compound & case & method & remark & result \\
\hline
amorphous gallium zinc oxide with an atomic Ga:Zn ratio of 2:1 & O atom (bonded to 3 Ga; 3.43 Å from the defect) at an O vacancy (charge +2; the missing O was bonded to 3 Ga; nearest metals Ga at 2.5 Å, Ga at 3.3 Å, Zn at 3.3 Å, Zn at 3.4 Å and Ga at 3.5 Å) & HSE06 on r2SCAN geometries & such values missed their lab check; a learned potential made the glass; includes a lasting rearrangement of the glass & ¹⁷O quadrupolar coupling constant C_Q 7.08 MHz \\
amorphous indium gallium zinc oxide with an atomic ratio of In:Ga:Zn = 3:2:1 & O atom (bonded to 4 In; 3.01 Å from the defect) at interstitial H (charge +1; as a hydroxyl; nearest metals In at 2.3 Å, In at 2.5 Å, In at 2.6 Å, Zn at 2.7 Å and In at 2.8 Å) & r2SCAN meta-GGA & such values missed their lab check; a learned potential made the glass & ¹⁷O quadrupolar coupling constant C_Q -1.52 MHz; asymmetry parameter of the nuclear quadrupole interaction 0.16 \\
amorphous indium gallium oxide with an atomic In:Ga ratio of 1:2 & O atom (bonded to 3 Ga at 1.87 to 1.98 Å), defect-free, quenched sample 6 & LAK on r2SCAN geometries & such values missed their lab check; a learned potential made the glass & ¹⁷O quadrupolar coupling constant C_Q 4.87 MHz \\
amorphous indium gallium zinc oxide with an atomic ratio of In:Ga:Zn = 1:4:1 & O atom (bonded to 1 In, 1 Ga and 2 Zn; 3.13 Å from the defect) at interstitial H (charge -1; as a hydroxyl; nearest metals Ga at 2.4 Å, Ga at 2.6 Å, Zn at 2.7 Å, Ga at 2.8 Å and In at 3.0 Å) & r2SCAN meta-GGA & such values missed their lab check; a learned potential made the glass; it may ionize in a larger cell; metals trap two of the electrons, and in HSE06 such forms are almost never as stable as charge +1 & ¹⁷O quadrupolar coupling constant C_Q 2.26 MHz; asymmetry parameter of the nuclear quadrupole interaction 0.71 \\
amorphous Ga-Zn oxide (Ga:Zn = 5:1) & O atom (bonded to 3 Ga; 3.48 Å from the defect) at an O vacancy (charge +2; the missing O was bonded to 3 Ga; nearest metals Ga at 2.0 Å, Ga at 2.1 Å, Ga at 2.7 Å, Ga at 2.9 Å and Ga at 3.3 Å) & r2SCAN meta-GGA & such values missed their lab check; a learned potential made the glass; includes a lasting rearrangement of the glass & ¹⁷O quadrupolar coupling constant C_Q 3.82 MHz; asymmetry parameter of the nuclear quadrupole interaction 0.62 \\
amorphous indium gallium zinc oxide with an atomic ratio of In:Ga:Zn = 2:1:3 & O atom (bonded to 2 In, 1 Ga and 1 Zn at 1.92 to 2.33 Å), defect-free, quenched sample 7 & r2SCAN with semicore states & such values missed their lab check; a learned potential made the glass & ¹⁷O quadrupolar coupling constant C_Q 3.16 MHz \\